DFT results

Formula & Symmetry & Case & Theory & Result \\
\hline
orthorhombic AlCa2Ga3Zn4 & C222, no. 21 & at the lattice parameters of Ca2Zn4AlSn3 & DFT-HSE06 & N(E) within ~0.2 eV of E_F 0.358 states/eV per atom \\
rhombohedral Cu2Pt3 & R-3m, no. 166 & under an applied pressure of 20 GPa & HISS & N(E) within ~0.2 eV of E_F 0.414 states/eV per atom \\
orthorhombic Au3SiY2 & Pmm2, no. 25 & (100)-plane biaxial strain: +1.5% & TPSS & N(E) within ~0.2 eV of E_F 0.473 states/eV per atom \\
Hg4Cu3 & I4/mmm & - & DFT-PBEsol & N(E) within ~0.2 eV of E_F 0.285 states/eV per atom; Voigt–Reuss–Hill shear modulus 8.51 GPa; modulus of elasticity (Hill average) 24.76 GPa; C11 109.6 GPa; C12 88.99 GPa; C13 88.79 GPa \\
tetragonal CrPt5 & P4/mmm, no. 123 & (001)-plane biaxial strain: +0.5% & WC & N(E) within ~0.2 eV of E_F 1.243 states/eV per atom; electron spin polarization in an energy window around E_F 5.19 %; max. atomic spin moment m_s 0.445 μB \\
Pd2AuAgSn4 & P-3m1 & +0.5% uniaxial strain along [0001] & DFT-PBEsol & N(E) within ~0.2 eV of E_F 0.369 states/eV per atom; strain energy 0.070 meV atom⁻¹; uniaxial stress (tension positive) 0.420 GPa \\
rhombohedral Al2C3W5 & R-3m, no. 166 & - & BEEF-vdW & N(E) within ~0.2 eV of E_F 0.681 states/eV per atom \\
cubic Ac2FeNaSe6 & Fm-3m, no. 225 & - & optB88-vdW & N(E) within ~0.2 eV of E_F 0.852 states/eV per atom; max. atomic spin moment m_s 1.924 μB \\
Co2Ni2Cu3 & Imm2 & at 16 GPa & DFT-r2SCAN & N(E) within ~0.2 eV of E_F 0.736 states/eV per atom; electron spin polarization in an energy window around E_F -59.31 %; max. atomic spin moment m_s 1.846 μB \\
monoclinic PdTe4Ti & Cm, no. 8 & - & r²SCAN+rVV10 & N(E) within ~0.2 eV of E_F 0.361 states/eV per atom \\
tetragonal Al4Co5Ta & P4/mmm, no. 123 & - & DFT-r2SCAN & N(E) within ~0.2 eV of E_F 0.348 states/eV per atom \\
orthorhombic Mn2NbZr2 & Immm, no. 71 & - & DFT-PBEsol & N(E) within ~0.2 eV of E_F 0.834 states/eV per atom; Voigt–Reuss–Hill shear modulus 56.39 GPa; modulus of elasticity (Hill average) 151.7 GPa; Hill-averaged Poisson ratio 0.345; longitudinal sound velocity v_l (polycrystalline) 5.583 km/s; transverse wave speed c_T in a polycrystalline solid 2.717 km/s \\